{"formula": "amorphous In-Ga oxide (In:Ga = 1:2)", "case": "O atom (bonded to 3 In and 1 Ga; 3.12 Å from the defect) at interstitial H (charge -1; as H on metal; nearest metals Ga at 1.7 Å, In at 1.9 Å, Ga at 3.0 Å, Ga at 3.3 Å and In at 3.3 Å)", "xc": "LAK on r²SCAN geometries", "remark": "such values missed their lab check; a learned potential made the glass; usually not the lowest form at this charge", "¹⁷O QCC (C_Q) [MHz]": -2.94}
{"formula": "a-In–Ga–Zn–O with cation ratio In:Ga:Zn = 3:1:2", "case": "O atom (bonded to 1 Ga and 2 Zn; 3.00 Å from the defect) at an O vacancy with one H 4.0 Å away (charge -1; as H on metal; the missing O was bonded to 2 In and 2 Zn; the metals nearest to the vacant site are In at 1.3 Å, In at 1.7 Å, In at 2.8 Å, Zn at 3.8 Å and Ga at 3.8 Å)", "xc": "LAK on r²SCAN geometries", "remark": "such values missed their lab check; a learned potential made the glass; metals trap two of the electrons, and in HSE06 such forms are almost never as stable as charge +1; the sign means little, as η is near 1", "¹⁷O QCC (C_Q) [MHz]": 4.37}
{"formula": "amorphous indium zinc oxide with an atomic In:Zn ratio of 1:1", "case": "O atom (bonded to 3 In and 1 Zn; 2.92 Å from the defect) at an O vacancy holding two H (charge 0; as two H on metals; the missing O was bonded to 2 In and 2 Zn; nearest metals Zn at 2.0 Å, In at 2.1 Å, Zn at 2.5 Å, In at 2.7 Å and In at 3.4 Å)", "xc": "LAK on r²SCAN geometries", "remark": "such values missed their lab check; a learned potential made the glass; the structure isn't a minimum in HSE06", "¹⁷O QCC (C_Q) [MHz]": -2.33}
{"formula": "amorphous In-Ga-Zn oxide (In:Ga:Zn = 2:3:1)", "case": "O atom (bonded to 1 In and 2 Ga; 2.63 Å from the defect) at interstitial H (charge -1; as a hydroxyl; nearest metals Ga at 2.3 Å, Ga at 2.3 Å, Ga at 2.7 Å, In at 2.8 Å and In at 2.9 Å)", "xc": "HSE06 on r²SCAN geometries", "remark": "such values missed their lab check; a learned potential made the glass; metals trap two of the electrons, and in HSE06 such forms are almost never as stable as charge +1", "¹⁷O QCC (C_Q) [MHz]": 5.86}
{"formula": "amorphous gallium zinc oxide with an atomic Ga:Zn ratio of 1:5", "case": "O atom (bonded to 1 Ga and 3 Zn; 3.84 Å from the defect) at interstitial H (charge +1; as a hydroxyl; nearest metals Zn at 2.4 Å, Ga at 2.5 Å, Zn at 2.6 Å, Zn at 2.6 Å and Zn at 2.8 Å)", "xc": "HSE06 on r²SCAN geometries", "remark": "such values missed their lab check; a learned potential made the glass; includes a lasting rearrangement of the glass", "¹⁷O QCC (C_Q) [MHz]": 4.12}
{"formula": "amorphous indium gallium oxide with an atomic In:Ga ratio of 1:5", "case": "O atom (bonded to 3 Ga; 2.63 Å from the defect) at an O vacancy holding two H (charge 0; as two H on metals; the missing O was bonded to 3 Ga; nearest metals Ga at 1.9 Å, Ga at 1.9 Å, Ga at 2.1 Å, Ga at 3.1 Å and Ga at 3.6 Å)", "xc": "r2SCAN meta-GGA", "remark": "such values missed their lab check; a learned potential made the glass; the sign means little, as η is near 1", "¹⁷O QCC (C_Q) [MHz]": 2.74, "ηQ": 0.91}
{"formula": "a-In–Ga–Zn–O with cation ratio In:Ga:Zn = 10:1:1", "case": "O atom (bonded to 2 Ga and 1 Zn; 2.69 Å from the defect) at interstitial H (charge +1; as a hydroxyl; nearest metals Zn at 2.5 Å, In at 2.7 Å, In at 2.8 Å, In at 2.8 Å and In at 3.4 Å)", "xc": "r2SCAN meta-GGA", "remark": "such values missed their lab check; a learned potential made the glass", "¹⁷O QCC (C_Q) [MHz]": 3.58, "ηQ": 0.34}
{"formula": "a-In–Ga–Zn–O with cation ratio In:Ga:Zn = 1:2:1", "case": "O atom (bonded to 1 In, 2 Ga and 1 Zn; 3.62 Å from the defect) at interstitial H (charge -1; as a hydroxyl; nearest metals Ga at 2.5 Å, Ga at 2.5 Å, Ga at 2.8 Å, In at 2.8 Å and In at 3.0 Å)", "xc": "r2SCAN meta-GGA", "remark": "such values missed their lab check; a learned potential made the glass; it may ionize in a larger cell; metals trap two of the electrons, and in HSE06 such forms are almost never as stable as charge +1; includes a lasting rearrangement of the glass", "¹⁷O QCC (C_Q) [MHz]": 1.46, "ηQ": 0.13}
{"formula": "amorphous gallium zinc oxide with an atomic Ga:Zn ratio of 1:1", "case": "O atom (bonded to 2 Ga and 2 Zn at 1.84 to 2.28 Å), defect-free, quenched sample 3", "xc": "HSE06 on r²SCAN geometries", "remark": "such values missed their lab check; a learned potential made the glass", "¹⁷O QCC (C_Q) [MHz]": -2.54}
{"formula": "amorphous gallium zinc oxide with an atomic Ga:Zn ratio of 5:1", "case": "O atom (bonded to 2 Ga and 1 Zn; 2.39 Å from the defect) at interstitial H (charge +1; as a hydroxyl; nearest metals Ga at 2.4 Å, Ga at 2.4 Å, Ga at 2.4 Å, Ga at 2.5 Å and Ga at 2.9 Å)", "xc": "LAK on r²SCAN geometries", "remark": "such values missed their lab check; a learned potential made the glass", "¹⁷O QCC (C_Q) [MHz]": 5.32}
{"formula": "amorphous indium zinc oxide with an atomic In:Zn ratio of 2:1", "case": "O atom (bonded to 3 In and 1 Zn; 2.85 Å from the defect) at an O vacancy holding one H (charge +1; as H on metal; the missing O was bonded to 3 In; nearest metals In at 2.0 Å, In at 2.3 Å, In at 3.4 Å, In at 3.6 Å and In at 3.8 Å)", "xc": "HSE06 on r²SCAN geometries", "remark": "such values missed their lab check; a learned potential made the glass", "¹⁷O QCC (C_Q) [MHz]": 3.69}
{"formula": "amorphous indium gallium oxide with an atomic In:Ga ratio of 2:1", "case": "O atom (bonded to 2 In and 1 Ga at 1.87 to 2.10 Å) (the lower in coupling of 2 such), defect-free, quenched sample 6", "xc": "r2SCAN meta-GGA", "remark": "such values missed their lab check; a learned potential made the glass", "¹⁷O QCC (C_Q) [MHz]": 4.51, "ηQ": 0.81}
{"formula": "amorphous In-Ga-Zn oxide (In:Ga:Zn = 3:1:1)", "case": "O atom (bonded to 1 In and 2 Ga; 3.93 Å from the defect) at an O vacancy (charge +2; the missing O was bonded to 2 In and 1 Ga; nearest metals Ga at 2.1 Å, In at 2.2 Å, In at 2.3 Å, In at 3.1 Å and Zn at 3.4 Å)", "xc": "LAK on r²SCAN geometries", "remark": "such values missed their lab check; a learned potential made the glass", "¹⁷O QCC (C_Q) [MHz]": 4.25}
{"formula": "a-In–Ga–Zn–O with cation ratio In:Ga:Zn = 4:1:1", "case": "O atom (bonded to 1 In and 2 Zn at 1.90 to 2.07 Å), defect-free, quenched sample 6", "xc": "r2SCAN meta-GGA", "remark": "such values missed their lab check; a learned potential made the glass", "¹⁷O QCC (C_Q) [MHz]": 5.11, "ηQ": 0.20}
{"formula": "amorphous indium gallium oxide with an atomic In:Ga ratio of 1:1", "case": "O atom (bonded to 1 In and 2 Ga; 3.15 Å from the defect) at an O vacancy holding one H (charge -1; as H on metal; the missing O was bonded to 1 In and 2 Ga; nearest metals Ga at 1.6 Å, Ga at 1.6 Å, In at 2.3 Å, In at 3.4 Å and Ga at 3.6 Å)", "xc": "r2SCAN meta-GGA", "remark": "such values missed their lab check; a learned potential made the glass; metals trap two of the electrons, and in HSE06 such forms are almost never as stable as charge +1", "¹⁷O QCC (C_Q) [MHz]": 4.98, "ηQ": 0.22}
{"formula": "amorphous indium zinc oxide with an atomic In:Zn ratio of 1:3", "case": "O atom (bonded to 3 In; 2.91 Å from the defect) at an O vacancy holding two H (charge +2; as one H on metal and a hydroxyl; the missing O was bonded to 1 In and 3 Zn; nearest metals In at 1.9 Å, Zn at 2.2 Å, Zn at 2.2 Å, Zn at 2.3 Å and In at 3.3 Å)", "xc": "r2SCAN meta-GGA", "remark": "such values missed their lab check; a learned potential made the glass", "¹⁷O QCC (C_Q) [MHz]": 4.70, "ηQ": 0.68}
{"formula": "a-In–Ga–Zn–O with cation ratio In:Ga:Zn = 3:2:1", "case": "O atom (bonded to 2 In and 1 Ga; 2.85 Å from the defect) at interstitial H (charge +1; as a hydroxyl; nearest metals Ga at 2.5 Å, In at 2.6 Å, In at 2.7 Å, In at 2.8 Å and In at 2.8 Å)", "xc": "HSE06 on r²SCAN geometries", "remark": "such values missed their lab check; a learned potential made the glass", "¹⁷O QCC (C_Q) [MHz]": -2.76}
{"formula": "amorphous gallium zinc oxide with an atomic Ga:Zn ratio of 1:2", "case": "O atom (bonded to 1 Ga and 3 Zn; 3.12 Å from the defect) at an O vacancy holding two H (charge 0; as two H on metals; the missing O was bonded to 1 Ga and 3 Zn; nearest metals Ga at 1.8 Å, Zn at 2.1 Å, Zn at 2.2 Å, Zn at 3.1 Å and Zn at 3.2 Å)", "xc": "LAK on r²SCAN geometries", "remark": "such values missed their lab check; a learned potential made the glass; includes a lasting rearrangement of the glass; the sign means little, as η is near 1", "¹⁷O QCC (C_Q) [MHz]": 1.77}
{"formula": "a-In–Ga–Zn–O with cation ratio In:Ga:Zn = 5:1:6", "case": "O atom (bonded to 3 In and 1 Zn at 2.06 to 2.36 Å), defect-free, quenched sample 6", "xc": "r2SCAN meta-GGA", "remark": "such values missed their lab check; a learned potential made the glass", "¹⁷O QCC (C_Q) [MHz]": 3.82, "ηQ": 0.36}
{"formula": "amorphous In-Ga-Zn oxide (In:Ga:Zn = 1:3:2)", "case": "O atom (bonded to 2 Ga and 2 Zn; 3.53 Å from the defect) at interstitial H (charge -1; as a hydroxyl; nearest metals Ga at 2.4 Å, Zn at 2.5 Å, In at 2.6 Å, Zn at 2.8 Å and Zn at 2.8 Å)", "xc": "r2SCAN meta-GGA", "remark": "such values missed their lab check; a learned potential made the glass; metals trap two of the electrons, and in HSE06 such forms are almost never as stable as charge +1", "¹⁷O QCC (C_Q) [MHz]": 2.81, "ηQ": 0.03}
{"formula": "a-In–Ga–Zn–O with cation ratio In:Ga:Zn = 1:1:4", "case": "O atom (bonded to 1 In, 1 Ga and 1 Zn; 2.60 Å from the defect) at an O vacancy (charge +2; the missing O was bonded to 1 In and 3 Zn; nearest metals Zn at 1.8 Å, Zn at 2.0 Å, Zn at 2.2 Å, In at 2.4 Å and Ga at 3.5 Å)", "xc": "r2SCAN meta-GGA", "remark": "such values missed their lab check; a learned potential made the glass", "¹⁷O QCC (C_Q) [MHz]": 4.96, "ηQ": 0.44}
{"formula": "a-In–Ga–Zn–O with cation ratio In:Ga:Zn = 1:4:1", "case": "O atom (bonded to 1 In and 2 Ga at 1.81 to 2.09 Å), defect-free, quenched sample 5", "xc": "HSE06 on r²SCAN geometries", "remark": "such values missed their lab check; a learned potential made the glass", "¹⁷O QCC (C_Q) [MHz]": 5.42}
{"formula": "a-In–Ga–Zn–O with cation ratio In:Ga:Zn = 1:3:6", "case": "O atom (bonded to 2 Ga and 1 Zn; 2.94 Å from the defect) at interstitial H (charge +1; as a hydroxyl; nearest metals Ga at 2.4 Å, Zn at 2.6 Å, Zn at 2.6 Å, Ga at 2.8 Å and Zn at 3.1 Å)", "xc": "LAK on r²SCAN geometries", "remark": "such values missed their lab check; a learned potential made the glass", "¹⁷O QCC (C_Q) [MHz]": 4.02}
{"formula": "amorphous indium zinc oxide with an atomic In:Zn ratio of 1:5", "case": "O atom (bonded to 4 Zn at 1.95 to 2.09 Å), defect-free, quenched sample 4", "xc": "HSE06 on r²SCAN geometries", "remark": "such values missed their lab check; a learned potential made the glass", "¹⁷O QCC (C_Q) [MHz]": -3.61}
{"formula": "amorphous gallium zinc oxide with an atomic Ga:Zn ratio of 2:1", "case": "O atom (bonded to 3 Ga; 2.72 Å from the defect) at interstitial H (charge -1; as H on metal; nearest metals Ga at 1.6 Å, Ga at 3.3 Å, Ga at 3.4 Å, Ga at 3.5 Å and Ga at 3.5 Å)", "xc": "LAK on r²SCAN geometries", "remark": "such values missed their lab check; a learned potential made the glass; usually not the lowest form at this charge", "¹⁷O QCC (C_Q) [MHz]": 5.93}
{"formula": "a-In–Ga–Zn–O with cation ratio In:Ga:Zn = 2:1:2", "case": "O atom (bonded to 4 In; to 3 In without the defect; 3.16 Å from the defect) at an O vacancy with one H 2.9 Å away (charge -1; as H on metal; the missing O was bonded to 2 Ga and 1 Zn; the metals nearest to the vacant site are In at 2.1 Å, In at 2.1 Å, Zn at 2.2 Å, Zn at 3.3 Å and Ga at 3.4 Å)", "xc": "HSE06 on r²SCAN geometries", "remark": "such values missed their lab check; a learned potential made the glass; it may ionize in a larger cell; metals trap two of the electrons, and in HSE06 such forms are almost never as stable as charge +1; includes a lasting rearrangement of the glass", "¹⁷O QCC (C_Q) [MHz]": 3.04}
{"formula": "amorphous indium zinc oxide with an atomic In:Zn ratio of 1:2", "case": "O atom (bonded to 1 In and 3 Zn; 3.39 Å from the defect) at interstitial H (charge +1; as a hydroxyl; nearest metals Zn at 2.2 Å, Zn at 2.5 Å, In at 2.6 Å, In at 2.6 Å and In at 2.8 Å)", "xc": "LAK on r²SCAN geometries", "remark": "such values missed their lab check; a learned potential made the glass", "¹⁷O QCC (C_Q) [MHz]": 1.71}
{"formula": "In₂O₃ in the amorphous phase", "case": "O atom (bonded to 4 In at 2.20 to 2.34 Å), defect-free, quenched sample 6", "xc": "HSE06 on r²SCAN geometries", "remark": "such values missed their lab check; a learned potential made the glass", "¹⁷O QCC (C_Q) [MHz]": -1.14}
{"formula": "a-In–Ga–Zn–O with cation ratio In:Ga:Zn = 5:1:3", "case": "O atom (bonded to 1 In, 1 Ga and 2 Zn; 3.31 Å from the defect) at interstitial H (charge -1; as a hydroxyl; nearest metals Ga at 2.3 Å, Zn at 2.4 Å, In at 2.7 Å, Zn at 2.8 Å and In at 2.9 Å)", "xc": "LAK on r²SCAN geometries", "remark": "such values missed their lab check; a learned potential made the glass; it may ionize in a larger cell; metals trap two of the electrons, and in HSE06 such forms are almost never as stable as charge +1; includes a lasting rearrangement of the glass", "¹⁷O QCC (C_Q) [MHz]": 1.28}
{"formula": "Ga₂O₃ in the amorphous phase", "case": "O atom (bonded to 3 Ga; 3.69 Å from the defect) at an O vacancy holding two H (charge 0; as two H on metals; the missing O was bonded to 3 Ga; nearest metals Ga at 1.6 Å, Ga at 2.0 Å, Ga at 2.1 Å, Ga at 3.0 Å and Ga at 3.6 Å)", "xc": "HSE06 on r²SCAN geometries", "remark": "such values missed their lab check; a learned potential made the glass", "¹⁷O QCC (C_Q) [MHz]": 4.11}
{"formula": "amorphous indium gallium oxide with an atomic In:Ga ratio of 3:1", "case": "O atom (bonded to 2 In and 1 Ga; 3.26 Å from the defect) at an O vacancy holding one H (charge +1; as H on metal; the missing O was bonded to 2 In and 2 Ga; nearest metals Ga at 1.9 Å, In at 2.3 Å, Ga at 2.4 Å, In at 2.5 Å and Ga at 3.4 Å)", "xc": "LAK on r²SCAN geometries", "remark": "such values missed their lab check; a learned potential made the glass; the structure isn't a minimum in HSE06; includes a lasting rearrangement of the glass", "¹⁷O QCC (C_Q) [MHz]": 5.93}
{"formula": "a-In–Ga–Zn–O with cation ratio In:Ga:Zn = 1:1:2", "case": "O atom (bonded to 1 Ga and 3 Zn; 2.91 Å from the defect) at an O vacancy with one H 2.1 Å away (charge -1; as H on metal; the missing O was bonded to 2 Ga and 1 Zn; the metals nearest to the vacant site are Ga at 1.4 Å, Ga at 1.4 Å, Zn at 2.1 Å, In at 3.1 Å and Zn at 3.1 Å)", "xc": "HSE06 on r²SCAN geometries", "remark": "such values missed their lab check; a learned potential made the glass; metals trap two of the electrons, and in HSE06 such forms are almost never as stable as charge +1", "¹⁷O QCC (C_Q) [MHz]": 2.30}